| Compound | Space group | System | Functional | Result |
|---|---|---|---|---|
| Pt2S2SeTe | No. 8 | neutral Cu at an interstitial site, 36-atom supercell, referenced to the pure elements | rVV10 | ΔEf 1.29 eV |
| BaHOBr | Pnma | (010) surface, 10.8 Å film | PBEsol | γ_surf 0.32 J/m2 |
| La2Ir4ZnGe3 | No. 115 | neutral antisite Ge on the Ir sublattice (site 1 of 3), 30-atom supercell | LDA | D(E) averaged from about 0.4 eV below to about 0.4 eV above EF 0.573 states/eV per atom |
| FePd2Ni6 | C2/m | - | EAM (force field) | polycrystalline shear modulus in the Voigt-Reuss-Hill approximation 56.08 GPa; Young's modulus (Voigt–Reuss–Hill average) 149.7 GPa; νH 0.335; polycrystalline longitudinal sound velocity 4.856 km s⁻¹; shear sound speed (polycrystalline) 2.422 km s⁻¹; Debye temperature (elastic) 353.5 K |
| Sr2CuFeO3S | P4/nmm | (100) surface, 5.8 Å film | HSE06 | largest atomic spin magnetic moment 4.043 μB |
| NiCu2Al | No. 139 | - | OFR2 | D(E) averaged from about 0.4 eV below to about 0.4 eV above EF 0.439 states/eV per atom |
| Mg3Y3Au2Ga | No. 189 | neutral antisite Au on the Y sublattice, 27-atom supercell | r²SCAN | D(E) averaged from about 0.4 eV below to about 0.4 eV above EF 0.581 states/eV per atom |
| Cu2O3 | Fdd2 | (010) surface, 14.9 Å film | LDA | EA 7.07 eV |
| Nb2WS6 | No. 12 | freestanding sheet, 2-layer slab | r²SCAN+D3(BJ) | E_vac − EF 5.71 eV |
| PtO2(110) slab | No. 205 | 10.4 Å thick | r²SCAN | ionization energy 6.36 eV |
| La6In2NO | No. 225 | neutral C at an interstitial site, 40-atom supercell | r²SCAN | largest atomic shift in the host crystal 0.043 Å |
| Ca3As2P | No. 189 | - | PBEsol | D(E) averaged from about 0.4 eV below to about 0.4 eV above EF 0.114 states/eV per atom |